DFT results

Within transition-state theory on ωB97M-V//r2SCAN+rVV10, HfCl4 adsorbed on fluorine-functionalized amorphous Al2O3 at a coverage of 7.2 F/nm² (lateral cell area 1.11 nm², under 10 Pa of gas) (remark: not checked against measurements; includes a rearrangement of the surface; one patch of a glass that a learned potential made; the slab has a lower form) is found to have a log10 of the equilibrium fractional coverage of the molecular (non-dissociated) precursor state at 250 °C, ignoring its reactions of 0.0. Within r2SCAN+rVV10//rev-vdW-DF2, H2* + O* → OH* + H* on the silicon-terminated (112) surface of tetragonal MoSi2 (remark: the same calculation in rev-vdW-DF2 missed its lab check; the surface itself rearranges) is found to have an activation energy relative to the separately adsorbed reactants of 0.68 eV. NH2NH adsorbed on Ru(0001) precovered with 1.3 PhEt per nm² (1.59 nm² cell, PhEt: ethylbenzene) was studied in rev-vdW-DF2 (remark: this method missed its lab check on clean surfaces), where its energy of formation from NH3(g) and H2(g) equals 0.37 eV. Within r2SCAN meta-GGA, a Zn atom (bonded to 4 O; 2.53 Å from the defect) at interstitial H (charge -1; as a hydroxyl; nearest metals In at 2.4 Å, Zn at 2.5 Å, Ga at 2.6 Å, Zn at 2.9 Å and In at 3.0 Å) in amorphous InGaZnO4 (a-InGaZnO4) (remark: such values missed their lab check; a learned potential made the glass; the structure isn't a minimum in HSE06; it may ionize in a larger cell; metals trap two of the electrons, and in HSE06 such forms are almost never as stable as charge +1) is found to have a QCC C_Q for Zn-67 of 21.2 MHz and a quadrupolar asymmetry of 0.39. An Ir interstitial defect in baddeleyite-type HfO2 (μ_tot(q = +4) = 1 μB, μ_tot(q = +3) = 0 μB) was studied in r2SCAN + one-dimensional multiphonon theory with HSE06 coupling (remark: an unsure charge correction; the host also self-traps holes; the repulsion is overstated; such values missed their lab check badly, and real capture can be far faster), where its direct non-radiative multiphonon capture cross-section for holes at 300 K, defect initially in charge state +3 equals 2.2e-23 cm². Within rev-vdW-DF2 on r2SCAN+rVV10 geometries, the reaction Si-C + HF → Si-F + H-C of one molecule with one Si-C bond in amorphous SiBCN with 8% H (modelled as Si28B24N54C8H10) (at one 1.82 Å bond picked for a low transition state, with the attacked Si bonded to 3 N and 1 C, and the leaving C to 1 B and 2 Si at angles of 106° and 133° to the bond) (remark: not checked against measurements; the glass is a bond-switching model; other bonds change too; this glass's gap and easiest reactions may be those of defects; counted from a lower form of the glass) is found to have an energy of the pre-reaction complex relative to the gas-phase molecule and the bare glass of -0.70 eV. Within LAK on r2SCAN geometries, an O atom (neighbours Ga at 1.86 Å (which has 3 O), Zn at 1.94 Å (4 O), Zn at 1.95 Å (4 O); 3.47 Å from the defect) at an O vacancy holding one H (charge 0; as H on metal; the missing O was bonded to 1 Ga and 2 Zn; nearest metals Zn at 1.4 Å, Zn at 2.0 Å, Ga at 2.6 Å, Ga at 3.2 Å and Zn at 3.5 Å) in non-crystalline Ga-Zn oxide of metal composition Ga:Zn = 1:2 (remark: not checked against measurements; a learned potential made the glass; this form is never the stable one in HSE06) is found to have a ¹⁷O isotropic hfcc of -50.6 MHz, a ¹⁷O hyperfine principal value (smallest in magnitude) of -35.4 MHz, an intermediate-magnitude principal component of the oxygen-17 hyperfine interaction of -36.3 MHz and a largest-magnitude principal component of the oxygen-17 hyperfine interaction of -80.1 MHz. Fe on Ag(111) in pseudomorphic registry was studied in r2SCAN+rVV10, where its lower principal epitaxial strain with respect to its own bcc (110) (positive = tensile) equals 1.0 %, its first principal misfit strain (the higher of the two), film vs own bcc (110), positive for stretching equals 23.7 %, its lower principal misfit strain (positive if stretched) (against fcc (111) at the same volume per atom) equals 13.3 % and its higher principal misfit strain (positive if stretched) (against fcc (111) at the same volume per atom) equals 13.4 %. Within r2SCAN+rVV10, a surface O atom (bonded to 5 Mg; level with the surface's top heavy atom; one of 16 alike) of clean (100) surface of MgO is found to have a minimum O–Mg bond length of 2.10 Å and a largest bond length d(O–Mg) of 2.12 Å. NH3* on Rh(111) at an acac precoverage of 1.3 nm⁻² (1.57 nm² cell, acac: acetylacetonate) was studied in optB88-vdW//rev-vdW-DF2 (remark: the same calculation in rev-vdW-DF2 missed its lab check on clean surfaces; the clean surface's cell may differ in width), where its change in adsorption energy relative to the clean surface (positive = weaker binding) equals -0.17 eV. Within r2SCAN on HSE06 geometries, an O substitutional on C adjacent to a Si-site vacancy in 4H-SiC (4H polytype, charge -1, spin 1/2, on the hexagonal site of C and the quasi-cubic site of Si, about C1 symmetry, nucleus: C with 3 Si at 1.78 to 1.80 Å, 3.33 Å from the atom with the most spin) is found to have a spin density integrated over the atom's Voronoi cell of 0.050 electrons. Sc4NCl6 in Pbam, No. 55 (r2SCAN-optimized geometry with lattice parameters c < a < b) was studied in r2SCAN meta-GGA, where its ballistic-limit conductance per cross-sectional area, current crossing the (001) plane equals 0.302 ×10¹⁵ S/m², its ballistic-limit conductance per cross-sectional area, current crossing the (100) plane equals 0.0407 ×10¹⁵ S/m², its ballistic-limit conductance per cross-sectional area, current crossing the (010) plane equals 0.0406 ×10¹⁵ S/m², its ballistic-limit conductance per cross-sectional area, current crossing the (110) plane equals 0.0397 ×10¹⁵ S/m², its ballistic-limit conductance per cross-sectional area, current crossing the (101) plane equals 0.290 ×10¹⁵ S/m² and its ballistic-limit conductance per cross-sectional area, current crossing the (011) plane equals 0.290 ×10¹⁵ S/m². Within r2SCAN meta-GGA, L12 Ni3Si is found to have a lattice parameter a of 3.4641 Å. When it is measured, a = 3.5 Å (L1_2). Within transition-state theory on optB88-vdW//r2SCAN+rVV10 (no better than guessing on published processes), the initial uptake of Ge2H6 with no inhibitor on H-Ge(100) (2×1, singly terminated dimer atoms) relative to a-SiO2 at a surface OH coverage of 4.1 nm⁻² (precursor partial pressure 10 Pa) (remark: r2SCAN+rVV10 missed its lab check on sticking probabilities; first steps on ideal surfaces, not a film's selectivity; one patch of a glass that a learned potential made; the slab has a lower form; this approach missed its lab check on selectivity; uptake on H-terminated Ge may be too low) is found to have a log₁₀[r_uptake(H-terminated Ge)/r_uptake(SiO2)] at 400 °C of -0.2, a log₁₀[r_uptake(H-terminated Ge)/r_uptake(SiO2)] at 500 °C of -0.1 and a log₁₀[r_uptake(H-terminated Ge)/r_uptake(SiO2)] at 600 °C of 0.0. the reaction Al(CH3)* + H* → Al* + CH4* on Al-terminated RuAl(100) was studied in rev-vdW-DF2, where its TS Al···C distance (bond cleavage) equals 2.33 Å, its forming C-H bond distance at the TS equals 1.48 Å, its absolute value of the transition-state imaginary frequency, frozen slab equals 1442 cm^-1, its q_Bader(ads) at the TS equals -0.58 e and its ΔZPE‡ (forward) equals -0.02 eV. aqueous Ge-O scission with H3PO4 as the etching species (Ge(OH)2F-OGe(OH)3 cluster for GeO2) (associative attack at 1 molar etchant, with 3 more water molecules included explicitly) was studied in PBE0-D3(BJ)/SMD//B3LYP-D4 (remark: this method missed its lab check), where its ΔG of the reactant complex vs. separated reactants (25 °C) equals -7.7 kJ/mol, its relative Gibbs energy of TS1 (Ge-O formation, 25 °C, separated reactants taken as zero) equals 3.4 kJ/mol, its relative free energy ΔG of the adduct IM1 at 25 °C (separated reactants taken as zero) equals -13.6 kJ/mol, its G(TS2) − G(separated reactants) for H transfer at 25 °C equals 8.2 kJ/mol, its relative free energy at 25 °C of the adduct formed as the second intermediate, with the sum of the isolated reactants set to zero equals 2.5 kJ/mol and its free energy of the third transition state (Ge-O bond breaking) with respect to the isolated reactants at 25 °C equals 27.9 kJ/mol. The 12 O atoms (those within 4 Å of the defect) at an O vacancy (charge +2; the missing O was bonded to 1 In and 2 Ga; nearest metals Ga at 2.0 Å, In at 2.4 Å, Ga at 2.6 Å, Zn at 2.6 Å and In at 3.2 Å) in amorphous In-Ga-Zn-O (In:Ga:Zn = 1:2:1) was studied in r2SCAN meta-GGA (remark: not checked against measurements; a learned potential made the glass; includes a lasting rearrangement of the glass; without the cell's charged background, about 0.2 eV higher per unit of positive charge), where its average O 1s XPS binding-energy shift (initial-state approximation, referenced to the same atoms without the defect) equals 0.07 eV. An inhibitor layer of pyridine (bound by pyridine → C5H4N* + ½ H2) on bare Pt(111) slab (1.67 nm² supercell) was studied in r2SCAN+rVV10 (remark: this method missed its lab check on layers' densities and losses), where its differential reaction energy per molecule between coverages of 0 and 0.6 nm⁻² equals -1.65 eV, its differential reaction energy per molecule between coverages of 0.6 and 1.2 nm⁻² equals -1.50 eV, its differential reaction energy per molecule between coverages of 1.2 and 1.8 nm⁻² equals -1.44 eV, its differential reaction energy per molecule between coverages of 1.8 and 2.4 nm⁻² equals -1.30 eV, its differential reaction energy per molecule between coverages of 2.4 and 3 nm⁻² equals -1.23 eV and its differential reaction energy per molecule between coverages of 3 and 3.6 nm⁻² equals -1.03 eV. Within r2SCAN+rVV10, the reaction Si2H6(g) → SiH3* + SiH3* (dissociative adsorption) at the two atoms of one dimer (bare Si and bare Si) on Si(001)-(2×1):H with one As atom immediately below the reaction site, which is itself not part of the H coverage (2.36 nm² surface cell) is found to have a length after reaction of the shorter of the two Si-Si bonds formed of 2.33 Å and a Si–Si interatomic distance in the product geometry, longer of the two new bonds of 2.35 Å. An O atom (in MoO2; bonded to Mo; one of 2 alike) of the adsorbed product of the step O-H* + O-MoO2Cl* → (O)2MoO2* + HCl (earlier: MoO2Cl2 binds at O-H and loses Cl as HCl) on OH/H-terminated Si(100)-(2×1) (one of each per dimer, all OH on the same side of the dimer row) (adsorption density 0.85 nm⁻²) was studied in PBEsol ΔSCF on r2SCAN+rVV10 geometries (remark: its lab check passed, but had no case like this; the product may have lower forms; less sure, as electrons probably drifted into a level that the hole pulls down), where its O 1s core-level binding energy (CLBE, from the surface's pre-adsorption vacuum level, aligned to one measured peak) equals 535.19 eV. Within ωB97M-V/C-PCM//B3LYP-D4, the bond-cleaving attack of water, assisted by ethylenediamine (en), on the Si–N bond of the Si3N4 cluster model Si(NHSiH3)3-NH2 in the aqueous phase (microsolvated by 3 extra waters, 1 mol/L etchant, associative route, not the most favorable path found) (remark: this method missed its lab check; ωB97M-V's Si-N barriers are far below those from measured etch rates) is found to have a largest free energy barrier at 25 °C measured from the reactants or any preceding minimum of 79.7 kJ/mol. Within rev-vdW-DF2, the surface reaction CH3O* → CH3* + O* on the Si-terminated IrSi(011) surface (axes b < a < c) (remark: not checked against measurements) is found to have a Δ_rE for separately adsorbed species of 0.14 eV. Within PBE0-D3(BJ) on r2SCAN+rVV10 geometries, one Ar atom in non-crystalline Al2SiO5 (in the ring of 5 Al, 2 Si and 7 O forming one cell's limiting constriction, whose centre lies 1.48 Å from the nearest atom of the undistorted network, shortest contact 2.46 Å for Ar···O) (remark: not checked against measurements; a learned potential made the glass; bonds of the glass change) is found to have an energy barrier for permeation from the gas phase to the highest saddle point on the most favourable path through the glass of 2.51 eV. the gas-phase reaction AlHI2 → AlI2 + H was studied in a collision-limit estimate on PBE0-D3(BJ) (remark: not checked against measurements), where its log₁₀ of the upper-bound high-pressure-limit rate coefficient in s⁻¹ at 200 °C equals -18.0, its log₁₀ of the upper-bound high-pressure-limit rate coefficient in s⁻¹ at 300 °C equals -11.9 and its log₁₀ of the upper-bound high-pressure-limit rate coefficient in s⁻¹ at 400 °C equals -7.7. Within r2SCAN meta-GGA, a-Ga2O3 with interstitial O (peroxide dumbbell when relaxed at charge 0, O–Ga bonds of 1.89/2.02 Å at one end and 1.88/2.05 Å at the other, ε_F at CBM, vs. ½O2) (remark: a learned potential made the glass; not checked against measurements, and a related check on crystals missed; a single hole may be bound too weakly; one site in one model) is found to have a formation energy in charge state -1 of 0.24 eV. Al–N bond cleavage in Al(OH)2(H2O)-NHAl(OH)2(H2O) (a cluster model of AlN) by HF2⁻ in aqueous solution (1 M etchant, 3 more waters treated explicitly, bond from the metal to the incoming group forms first) was studied in DLPNO-CCSD(T)/CBS//B3LYP-D4 plus ωB97M-V/SMD solvation (remark: this method missed its lab check; the change with temperature is unreliable; the metal has fewer neighbors than in many solids, so may react far more easily than its film; the metal may hold too few waters; ωB97M-V's barriers on metals are below measured ones; forms with a further bridge, which can be much lower, were left out), where its log10(k_Eyring/s⁻¹) per bond at 80 °C with 1 mol/L etchant equals 5.4. The reaction N-H* + MoO2Cl2 → N-MoO2Cl* + HCl at a full inhibitor layer of benzoic acid (bound by PhCOOH + NH2* → C7H5O2* + NH3; 4.3 per nm²) on amorphous Si3N4 film surface with NH2 and NH site densities of 4.3 and 4.3 nm⁻², respectively (lateral cell area 1.16 nm², under 10 Pa of gas) was studied in transition-state theory on rev-vdW-DF2//r2SCAN+rVV10 (remark: not checked against measurements; an unconfirmed saddle; its edge-sharing tetrahedra may be unusually reactive; one patch of a glass that a learned potential made; the slab has a lower form; with estimated vibrations), where its log10(net TOF / s⁻¹) at 250 °C, without competing reactions equals -21.7, its log10(net TOF / s⁻¹) at 400 °C, without competing reactions equals -16.9 and its log10(net TOF / s⁻¹) at 550 °C, without competing reactions equals -13.8. The reaction Si-CH3 + H2 → Si-H + CH4 of one molecule with one Si-CH3 bond in hydrogenated amorphous silicon carbide (SiC:H) with 42% H (modelled as Si40C44H60) (at one 1.89 Å bond picked for a low transition state, with the attacked Si bonded to 3 C and 1 Si, and the leaving C to 3 H and 1 Si at angles of 107°, 107° and 119° to the bond, before the molecule comes) was studied in r2SCAN+rVV10 (remark: the glass is a bond-switching model), where its net charge on the attacked Si by Bader partitioning equals 2.02 e and its net Bader charge on the departing C equals -0.74 e. Within PBE0-D3(BJ), the gas-phase reaction Cr(acac)3 + NH3 → Cr(NH2)(acac)2 + Hacac (acac: acetylacetonato) (remark: not checked against measurements; the saddle lies below the separated products; the barrier from the reactants' complex may be much higher) is found to have a single-step enthalpy of the transition state relative to separated reactants at 298 K of 127.2 kJ/mol and an entropy change from separated reactants to the transition state of one step (298 K, 1 bar) of -133 J/(mol K). 2-atom Pt cluster on the TiN(111) surface terminated with a monolayer of NH substituting for the next N layer (energetically best arrangement flat on the substrate) was studied in r2SCAN+rVV10 (remark: an idealized termination), where its shortest Pt-Pt bond length in the cluster equals 2.41 Å, its shortest interatomic distance to H in the surface equals 1.73 Å, its overall charge state of the cluster from Bader charge analysis equals -0.65 e, its total Hirshfeld spin moment of the cluster equals 0.0 μB and its cluster/support interaction energy with the isolated cluster kept at its adsorbed geometry (positive for attraction) equals 1.82 eV. Within DFT (PBEsol), anatase-phase TiO2 with 2 Lu substituted for Ti and 1 O atom removed in a cell of 12 formula units (most stable of the configurations tested, unstressed, P1 space group, axes in the ideal anatase setting with a ≤ b) (remark: the same calculation in PBEsol on the r2SCAN+rVV10 structure missed its lab check) is found to have an ion-clamped dielectric constant in the a direction of 5.80, a relative permittivity at optical frequencies for E ∥ b of 5.24 and an ε_∞ (E ∥ c) of 5.33. In at a substitutional site in alpha-Ge (charge state -1) was studied in HSE06 hybrid DFT, where its In-Ge bond length (4 nearest Ge atoms) equals 2.55 Å and its longitudinal force constant Φ_L(In–Ge) for the 4 Ge atoms nearest to In equals 7.6 eV/Å².